Calculated properties

face-centered cubic Ag(110) on top of tetragonal InGaP<sub>2</sub>(112) [zincblende (110)], lattice match 2 was studied in r2SCAN+rVV10 (remark: this method failed a lab check: work of separation), where its interface separation energy equals 1.34 J/m2. Within r2SCAN+rVV10, hexagonal NbSi<sub>2</sub>(0001) on top of hexagonal AuSn(10-11) is found to have an interface separation energy of 2.34 J/m2, a minimum atom–atom distance between film and substrate of 2.38 Å and a V<sub>CPD</sub> of -0.510 eV.